First-principles data

the aqueous cleavage of the Si-C bond of Si(OH)3-CH2SiH3 (a cluster model of SiC or SiCO) by HF, 1 further explicit water, etchant at 1 mol/L, dissociative path / LC-ωPBE-D3(BJ)/SMD//B3LYP-D4 (remark: this method missed its lab check) / G_rel of the reactant complex (RC) at 25 °C, with the infinitely separated reactants set to zero: 23.4 kJ/mol / Gibbs energy of the first transition state relative to the separated reactants (Si-C breaks and 2 H transfers, 25 °C): 164.7 kJ/mol / free energy of the bond-cleaved intermediate (no replacement group bound) with respect to the isolated reactants at 25 °C: 132.9 kJ/mol / free energy of the second transition state (Si-F bond formation with 2 hydrogen transfers) with respect to the isolated reactants at 25 °C: 160.9 kJ/mol / Gibbs energy ΔG of the post-reactive complex relative to the reactants at infinite separation (25 °C): -72.4 kJ/mol